DFT results

Formula; Space group; Case; Method; Surface energy γ [J/m^2]
WPtP; Pnma; (102) surface; PBEsol; 1.1